- clean surface of amorphous Al2O3, reaction Al* + 3 HCl(g) + pyridine(g) → Al vacancy holding 3 H + AlCl3(py)(g) (py = pyridine) at a top Al atom (originally bonded to 3 O), surface unit cell of 1.11 nm²: RPBE//r2SCAN+rVV10 (remark: not checked against measurements; one patch of a glass that a learned potential made) overall reaction energy per atom removed -3.15 eV
- α-AlF3(01-12) with one added AlF3 unit, reaction Al* + 3 F* + 3 HNMe2(g) → Al(NMe2)3(g) + 3 HF(g) at the added Al atom (originally bonded to 5 F), 1.92 nm² cell: RPBE//r2SCAN+rVV10 (remark: r2SCAN+rVV10 missed its lab check on which materials etch) overall reaction energy per atom removed 5.21 eV